Calculated properties

Within harmonic transition-state theory on optB88-vdW//rev-vdW-DF2, the reaction Mo((CH3)3CN)2(N(CH3)2)2* → Mo((CH3)3CN)2(CH3NCH2)(N(CH3)2)* + H* on Mo(110) precovered with 9.1 NH per nm² (1.75 nm² cell) (remark: the same calculation in rev-vdW-DF2 missed its lab check on clean surfaces' barriers; it may split as it lands; the layer rearranges into a higher form than its reference, and a lower one may exist; may be too fast, as any rise to the separated fragments isn't counted) is found to have a log10(k1/s⁻¹), forward step, T = 200 °C of -5.4, a log10(k1/s⁻¹), forward step, T = 300 °C of -3.4 and a log10(k1/s⁻¹), forward step, T = 400 °C of -2.0. the reaction RuO(Cp)* → RuO* + (Cp)* on Ru(10-11) was studied in harmonic transition-state theory on rev-vdW-DF2 (remark: this method missed its lab check on barriers; DFT didn't follow the whole path), where its log10(k1/s⁻¹), forward step, T = 200 °C equals 5.8, its log10(k1/s⁻¹), forward step, T = 300 °C equals 7.0, its log10(k1/s⁻¹), forward step, T = 400 °C equals 7.9 and its log10 of the backward rate constant in site⁻¹ s⁻¹ at 300 °C and unit coverages equals 3.1.